- low-density amorphous InGaZnO4 (5.24 g/cm³), O atom (bonded to 2 In, 1 Ga and 1 Zn; 3.44 Å from the defect) at interstitial H (charge -1; as a hydroxyl; nearest metals Ga at 2.3 Å, Zn at 2.6 Å, Ga at 2.7 Å, Ga at 3.0 Å and In at 3.6 Å): r2SCAN (remark: not checked against measurements; a learned potential made the glass; metals trap two of the electrons, and in HSE06 such forms are almost never as stable as charge +1; without the cell's charged background, about 0.2 eV higher per unit of positive charge; with the core hole its sign may differ) initial-state O 1s binding-energy shift (relative to its element's mean in the defect-free film) -0.16 eV, initial-state O 1s binding-energy shift (relative to the same atom without the defect) 0.05 eV